Simulation summary

- Co_Ni at the Σ7 (321)[-111] STGB in CsCl-type NiAl, 1.09 solute atoms per nm²: r2SCAN meta-GGA smallest distance between an cobalt atom and any aluminum atom 2.39 Å, smallest distance between an cobalt atom and any nickel atom 2.79 Å, Bader charge qB of the Co impurity -2.11 e, change in grain boundary normal expansion with respect to the clean boundary 0.01 Å
- CoAl (space group Pm-3m, No. 221), in shear on (001) along [100], other stresses relaxed: r2SCAN meta-GGA (remark: run without spin, though a magnetic state lies lower at the highest stress) shortest Co–Al bond length at peak stress among bonds present in the unstrained crystal 2.3 Å, d_max(Co–Al) at peak stress over pairs that are neighbors at zero strain 2.73 Å, shortest Co–Co bond length at peak stress among bonds present in the unstrained crystal 2.74 Å, longest Co–Co bond length at peak stress (bonds as defined in the unstrained crystal) 3.15 Å, shortest Al–Al bond length at peak stress among bonds present in the unstrained crystal 2.74 Å, longest Al–Al bond length at peak stress (bonds as defined in the unstrained crystal) 3.15 Å